Simulation summary

We ran HISS on the Sn_In defect in TiVInC [P3̄m1] (1 in every 8 substituted) and found that its density of states within about 0.4 eV of the Fermi energy is 0.346 states/eV per atom.